ZrCu4Se4 (I-42m, No. 121) | r2SCAN | heat of formation -0.6 eV atom⁻¹
Sn3S4 (C2/m, No. 12) | r²SCAN+rVV10 | heat of formation -0.5 eV atom⁻¹
Co2Al3 (I4/mmm) | r2SCAN | heat of formation -0.5 eV atom⁻¹
TiGeTe (Immm, No. 71) | r²SCAN+rVV10 | heat of formation -0.5 eV atom⁻¹
HI3 (P21/c, No. 14) | r²SCAN+rVV10 | heat of formation 0.0 eV atom⁻¹
Fe4CaB4 (P42/n, No. 86) | r2SCAN | heat of formation -0.3 eV atom⁻¹
NaCuO2 (Cmcm) | r²SCAN+U | heat of formation -1.1 eV atom⁻¹
In3AuSr (I4mm, No. 107) | r2SCAN | heat of formation -0.6 eV atom⁻¹
Ru4Pt3 (P-3m1), no spin | r2SCAN | heat of formation 0.0 eV atom⁻¹
B19 RhMo | r2SCAN | heat of formation -0.2 eV atom⁻¹
TbMoB4 (Pbam) | r2SCAN | heat of formation -0.7 eV atom⁻¹
Zn2SnS4 (I-4) | r2SCAN | heat of formation -0.7 eV atom⁻¹